Simulation summary

| Crystal | Symmetry | System | Theory | Remark | Result |
|---|---|---|---|---|---|
| ScBi₂FeO₆ | R3, no. 146 | sheared by +4.5% between the [112̄0] and [0001] axes | DFT (PBEsol) | not the ground state | average nearest-neighbor distance 2.045 Å; shortest bond length from Bi to its first coordination sphere 2.249 Å; longest Bi bond length in the first coordination shell 2.559 Å |
| Ag₂Cu₃InSn₂ | Pm, no. 6 | uniaxially strained by +2% along [010], zero transverse strain | DFT (PBE) | - | average nearest-neighbor distance 2.718 Å; shortest bond length from Sn to its first coordination sphere 2.751 Å; longest Sn bond length in the first coordination shell 3.099 Å |
| WMoN₂ | P6̄m2, no. 187 | sheared by +3.6% between the [112̄0] and [0001] axes | DFT (PBE) | - | average nearest-neighbor distance 2.147 Å; shortest bond length from W to its first coordination sphere 2.144 Å; longest W bond length in the first coordination shell 2.236 Å |
| Ga5AlP6 | Cm | +1.5% shear strain between [001] and [010] | DFT (PBE) | - | average nearest-neighbor distance 2.377 Å; shortest bond length from Ga to its first coordination sphere 2.377 Å; longest Ga bond length in the first coordination shell 2.392 Å |
| SnSSe | - | sheet | DFT (PBE) | - | average nearest-neighbor distance 2.657 Å; thickness d from the bottommost to the topmost atom 3.075 Å; lattice parameter a 3.784 Å; average of the 6 shortest interatomic distances from the Sn site 2.672 Å |
| Na₂H₂SbBr | Pm, no. 6 | in the Na₂H₂SbCl lattice | DFT (PBE) | - | average nearest-neighbor distance 2.271 Å; average of the 5 shortest interatomic distances from the Br site 2.965 Å |
| Nb₄AsP₃ | Pmm2, no. 25 | ε_biax = +2% in the (001) plane, all other strains zero | r2SCAN meta-GGA | - | average nearest-neighbor distance 2.577 Å; shortest bond length from Nb to its first coordination sphere 2.556 Å; longest Nb bond length in the first coordination shell 2.648 Å |
| HfSSe | - | nanosheet, uniaxially strained by +3.2% along a shortest lattice vector | DFT (PBEsol) | - | average nearest-neighbor distance 2.561 Å; thickness d from the bottommost to the topmost atom 2.968 Å; shortest bond length from Hf to its first coordination sphere 2.518 Å; longest Hf bond length in the first coordination shell 2.679 Å; resulting in-plane strain in the transverse direction -0.649 % |
| HfZrTi₂Si₈ | C222, no. 21 | sheared by +2.4% between the [100] and [001] axes | DFT (PBEsol) | - | average nearest-neighbor distance 2.582 Å; shortest bond length from Ti to its first coordination sphere 2.604 Å; longest Ti bond length in the first coordination shell 2.880 Å |
| Pb₃Ti₂SnO₉ | Cm, no. 8 | sheared by +1.5% between the [001] and [010] axes | r2SCAN meta-GGA | - | average nearest-neighbor distance 2.026 Å; shortest bond length from Pb to its first coordination sphere 2.445 Å; longest Pb bond length in the first coordination shell 3.089 Å |
| Li₆CoMnN₄ | I222, no. 23 | ε_biax = +1.5% in the (001) plane, all other strains zero | DFT (PBEsol) | doubtful | average nearest-neighbor distance 1.971 Å; shortest bond length from Li to its first coordination sphere 2.034 Å; longest Li bond length in the first coordination shell 2.439 Å |
| PbY₂ZrO₆ | R32, no. 155 | in the PbSc₂ZrO₆ lattice | DFT (PBEsol) | - | average nearest-neighbor distance 2.045 Å; average of the 6 shortest interatomic distances from the Y site 2.125 Å |
| PtTi₃Si₄ | Amm2, no. 38 | in the PtNi₃Si₄ lattice | DFT (PBEsol) | - | average nearest-neighbor distance 2.340 Å; mean first-shell distance at the Ti site 2.552 Å |
| CsNaI₂ | P3̄m1, no. 164 | in the CsInI₂ lattice | DFT (PBE) | - | average nearest-neighbor distance 3.629 Å; average of the 6 shortest interatomic distances from the Na site 3.514 Å |
| Ti₃In₂Ga₃ | P6̄m2, no. 187 | in the Sc₃In₂Ga₃ lattice | DFT-LDA | - | average nearest-neighbor distance 2.840 Å; average of the 12 shortest interatomic distances from the Ti site 3.018 Å |
| InGaScAlO₆ | R3, no. 146 | uniaxially strained by +3% along [0001], zero transverse strain | DFT (PBE) | - | average nearest-neighbor distance 2.003 Å; shortest bond length from In to its first coordination sphere 2.123 Å; longest In bond length in the first coordination shell 2.316 Å |